Formula	Symmetry	Theory	Formation energy [eV per atom]
CsRbK2ZnP2	R3m	PET-OMat-S (machine-learned potential)	-0.4
Cu3 Ga2 O6 Y1	C2/m, no. 12	MACE-MPA-0 (machine-learned potential)	-1.8
ordered In0.4Al0.6As0.4Sb0.6	R3m, no. 160	r2SCAN+D4	-0.3
Ag2 B1 Ga1 S1 Se3	P1, no. 1	HSE06	-0.4